DFT results

wurtzite AlN, complex of a Ge atom occupying an Al lattice site and a Zn atom occupying an Al lattice site, charge +1, spin 1/2, about C1 symmetry, nucleus: N with 3 Al at 1.84 to 1.89 Å and 1 Zn at 1.96 Å, 3.29 Å from the atom with the most spin by r2SCAN on HSE06 geometries (remark: in a test radical the isotropic part was over 25% off the all-electron value) => ¹⁴N Fermi contact hyperfine constant 3.53 MHz, ¹⁴N dipolar HFCC A_dip (A∥ = A_iso + 2A_dip) 3.57 MHz